O2Si (P3_121, #152), α-quartz structure, in biaxial tension in (11-20), equal strains in the plane, free along its normal
functional: PBEsol
mean in-plane true stress σ∥ (biaxial ε = 14%): 22.6 GPa
mean in-plane true stress σ∥ (biaxial ε = 16%): 26.1 GPa
mean in-plane true stress σ∥ (biaxial ε = 18%): 29.5 GPa
mean in-plane true stress σ∥ (biaxial ε = 20%): 32.7 GPa
mean in-plane true stress σ∥ (biaxial ε = 22%): 35.6 GPa
mean in-plane true stress σ∥ (biaxial ε = 24%): 38.2 GPa

AlN (P6_3mc, #186), wurtzite structure, in biaxial tension in (10-10), equal strains in the plane, free along its normal
functional: RPBE
mean in-plane true stress σ∥ (biaxial ε = 12%): 31.8 GPa
mean in-plane true stress σ∥ (biaxial ε = 14%): 34.0 GPa
mean in-plane true stress σ∥ (biaxial ε = 16%): 34.9 GPa
mean in-plane true stress σ∥ (biaxial ε = 18%): 34.6 GPa
mean in-plane true stress σ∥ (biaxial ε = 20%): 31.4 GPa

C (Fd-3m, #227), in biaxial tension in (100), equal strains in the plane, free along its normal
functional: PBEsol
mean in-plane true stress σ∥ (biaxial ε = 0.8%): 9.12 GPa
mean in-plane true stress σ∥ (biaxial ε = 2%): 21.8 GPa
mean in-plane true stress σ∥ (biaxial ε = 4%): 40.5 GPa
mean in-plane true stress σ∥ (biaxial ε = 6%): 56.4 GPa
mean in-plane true stress σ∥ (biaxial ε = 8%): 69.9 GPa
mean in-plane true stress σ∥ (biaxial ε = 10%): 81.1 GPa

GaN (P63mc), wurtzite structure, in biaxial tension in (10-10), equal strains in the plane, free along its normal
functional: r2SCAN
mean in-plane true stress σ∥ (biaxial ε = 0.8%): 3.13 GPa
mean in-plane true stress σ∥ (biaxial ε = 2%): 7.67 GPa
mean in-plane true stress σ∥ (biaxial ε = 4%): 14.4 GPa
mean in-plane true stress σ∥ (biaxial ε = 6%): 20.3 GPa
mean in-plane true stress σ∥ (biaxial ε = 8%): 25.1 GPa
mean in-plane true stress σ∥ (biaxial ε = 10%): 28.8 GPa

AsGa (F-43m, #216), in biaxial tension in (111), equal strains in the plane, free along its normal
functional: PBEsol
mean in-plane true stress σ∥ (biaxial ε = 24%): 12.1 GPa
mean in-plane true stress σ∥ (biaxial ε = 26%): 11.9 GPa

Ir (Fm-3m), in biaxial tension in (100), equal strains in the plane, free along its normal
functional: r2SCAN
remark: past the first instability in r2SCAN
mean in-plane true stress σ∥ (biaxial ε = 8%): 35.4 GPa
mean in-plane true stress σ∥ (biaxial ε = 10%): 38.8 GPa
mean in-plane true stress σ∥ (biaxial ε = 11.2%): 39.5 GPa
mean in-plane true stress σ∥ (biaxial ε = 12%): 39.2 GPa
mean in-plane true stress σ∥ (biaxial ε = 12.5%): 38.3 GPa
mean in-plane true stress σ∥ (biaxial ε = 13%): 37.1 GPa

Ga2O3 (C2/m, #12), β-gallia-type structure, axes b < c < a, β = 104°, in biaxial tension in (010), equal strains in the plane, free along its normal
functional: RPBE
mean in-plane true stress σ∥ (biaxial ε = 0.8%): 2.39 GPa
mean in-plane true stress σ∥ (biaxial ε = 2%): 5.69 GPa
mean in-plane true stress σ∥ (biaxial ε = 4%): 10.5 GPa
mean in-plane true stress σ∥ (biaxial ε = 6%): 14.2 GPa

Ru (P6_3/mmc, #194), in biaxial tension in (0001), equal strains in the plane, free along its normal
functional: PBEsol
mean in-plane true stress σ∥ (biaxial ε = 0.8%): 5.48 GPa
mean in-plane true stress σ∥ (biaxial ε = 2%): 12.8 GPa
mean in-plane true stress σ∥ (biaxial ε = 4%): 22.7 GPa
mean in-plane true stress σ∥ (biaxial ε = 6%): 29.8 GPa
mean in-plane true stress σ∥ (biaxial ε = 8%): 34.6 GPa
mean in-plane true stress σ∥ (biaxial ε = 10%): 37.5 GPa

Si (Fd-3m, #227), in biaxial tension in (100), equal strains in the plane, free along its normal
functional: PBEsol
mean in-plane true stress σ∥ (biaxial ε = 0.8%): 1.32 GPa
mean in-plane true stress σ∥ (biaxial ε = 2%): 3.18 GPa
mean in-plane true stress σ∥ (biaxial ε = 4%): 5.93 GPa
mean in-plane true stress σ∥ (biaxial ε = 6%): 8.24 GPa
mean in-plane true stress σ∥ (biaxial ε = 8%): 10.1 GPa
mean in-plane true stress σ∥ (biaxial ε = 10%): 11.6 GPa

Ta (Im-3m), in biaxial tension in (110), equal strains in the plane, free along its normal
functional: PBEsol
mean in-plane true stress σ∥ (biaxial ε = 0.8%): 2.27 GPa
mean in-plane true stress σ∥ (biaxial ε = 2%): 5.16 GPa
mean in-plane true stress σ∥ (biaxial ε = 4%): 8.44 GPa
mean in-plane true stress σ∥ (biaxial ε = 6%): 11.1 GPa

Mo (Im-3m), in biaxial tension in (111), equal strains in the plane, free along its normal
functional: RPBE
remark: past the first instability in r2SCAN
mean in-plane true stress σ∥ (biaxial ε = 18%): 35.6 GPa
mean in-plane true stress σ∥ (biaxial ε = 20%): 35.6 GPa
mean in-plane true stress σ∥ (biaxial ε = 22%): 35.4 GPa
mean in-plane true stress σ∥ (biaxial ε = 24%): 34.8 GPa

Si2Ti (Fddd, #70), C54 structure, axes b < a < c, in biaxial tension in (100), equal strains in the plane, free along its normal
functional: RPBE
mean in-plane true stress σ∥ (biaxial ε = 0.8%): 3.20 GPa
mean in-plane true stress σ∥ (biaxial ε = 2%): 7.48 GPa
mean in-plane true stress σ∥ (biaxial ε = 4%): 13.3 GPa
mean in-plane true stress σ∥ (biaxial ε = 6%): 17.8 GPa
mean in-plane true stress σ∥ (biaxial ε = 8%): 21.0 GPa

InP (F-43m, #216), in biaxial tension in (100), equal strains in the plane, free along its normal
functional: r2SCAN
mean in-plane true stress σ∥ (biaxial ε = 12%): 7.85 GPa
mean in-plane true stress σ∥ (biaxial ε = 14%): 8.77 GPa
mean in-plane true stress σ∥ (biaxial ε = 16%): 9.67 GPa
mean in-plane true stress σ∥ (biaxial ε = 18%): 10.4 GPa
mean in-plane true stress σ∥ (biaxial ε = 20%): 11.0 GPa
mean in-plane true stress σ∥ (biaxial ε = 22%): 11.3 GPa

Al (Fm-3m, #225), in biaxial tension in (111), equal strains in the plane, free along its normal
functional: RPBE
mean in-plane true stress σ∥ (biaxial ε = 12%): 5.91 GPa
mean in-plane true stress σ∥ (biaxial ε = 13%): 5.82 GPa
mean in-plane true stress σ∥ (biaxial ε = 14%): 5.67 GPa

Al2O3 (R-3c, #167), corundum-type structure, in biaxial tension in (0001), equal strains in the plane, free along its normal
functional: RPBE
mean in-plane true stress σ∥ (biaxial ε = 0.8%): 4.09 GPa
mean in-plane true stress σ∥ (biaxial ε = 2%): 9.83 GPa
mean in-plane true stress σ∥ (biaxial ε = 4%): 18.4 GPa
mean in-plane true stress σ∥ (biaxial ε = 6%): 25.6 GPa
mean in-plane true stress σ∥ (biaxial ε = 8%): 31.7 GPa
mean in-plane true stress σ∥ (biaxial ε = 10%): 36.8 GPa

NiSi (Pnma, #62), MnP-type structure, axes b < a < c, in biaxial tension in (001), equal strains in the plane, free along its normal
functional: r2SCAN
remark: not well converged with the k-mesh, so an early peak may not be real
mean in-plane true stress σ∥ (biaxial ε = 10%): 16.0 GPa
mean in-plane true stress σ∥ (biaxial ε = 11.2%): 16.2 GPa
mean in-plane true stress σ∥ (biaxial ε = 11.7%): 16.2 GPa
mean in-plane true stress σ∥ (biaxial ε = 12%): 16.2 GPa
mean in-plane true stress σ∥ (biaxial ε = 12.5%): 15.7 GPa
mean in-plane true stress σ∥ (biaxial ε = 13%): 14.5 GPa

LiNbO3 (R3c), LiNbO3-type structure, in biaxial tension in (0001), equal strains in the plane, free along its normal
functional: RPBE
mean in-plane true stress σ∥ (biaxial ε = 0.8%): 1.44 GPa
mean in-plane true stress σ∥ (biaxial ε = 2%): 3.38 GPa
mean in-plane true stress σ∥ (biaxial ε = 4%): 5.77 GPa

W (Im-3m, #229), in biaxial tension in (110), equal strains in the plane, free along its normal
functional: r2SCAN
mean in-plane true stress σ∥ (biaxial ε = 0.8%): 4.49 GPa
mean in-plane true stress σ∥ (biaxial ε = 2%): 10.4 GPa
mean in-plane true stress σ∥ (biaxial ε = 4%): 18.5 GPa
mean in-plane true stress σ∥ (biaxial ε = 6%): 24.6 GPa
mean in-plane true stress σ∥ (biaxial ε = 8%): 28.6 GPa